Simulation summary

| Compound | Space group | System | Theory | Remark | γ_surf [J/m²] |
|---|---|---|---|---|---|
| LaAu₂Ag₂ | I4/mmm | (100) surface, 8.0 Å film | r2SCAN+SOC | doubtful: it includes the strain energy of another functional's geometry | 1.10 |
| hafnium oxide (HfO₂) | Pmn2₁ | (100) surface, 6.8 Å film | PBEsol | - | 1.72 |
| Ag₄Al₅ | I4/mmm | (100) surface, 8.6 Å film | PET-OMat-S (machine-learned potential) | - | 0.78 |
| ordered Cd₀.₆Zn₀.₄Te | Cm | (010) surface, 4.5 Å film | r2SCAN+rVV10 | doubtful: it includes the strain energy of another functional's geometry | 0.33 |
| Pd2CuAl3 | P-3m1 | (11-20) surface, 4.3 Å film | PET-OMat-S (machine-learned potential) | - | 1.08 |
| Pt₄Cu | I4/m | (110) surface, 8.6 Å film | LDA | doubtful: it includes the strain energy of another functional's geometry | 2.94 |
| FePd2Au | P4/mmm | (110) surface, 5.9 Å film | r2SCAN | - | 1.56 |
| Mn₃Ni₂ | P4/mmm | (101) surface, 10.8 Å film | r2SCAN | - | 2.02 |